1. interstitial-type O defect near the boundary of non-crystalline La2O3 on non-crystalline SiO2, 3.3 Å into the amorphous La2O3 from interface 1, bonded to 3 La + 1 O at charge 0, bonded to 4 La at charge -2: r2SCAN meta-GGA (remark: one site in one model; a metastable level in HSE06; the defect moves or rebonds away from this site; not converged with the cell's size; the same calculation in HSE06 missed its lab check) (-1/-2) charge transition level above the VBM of amorphous La2O3 0.53 eV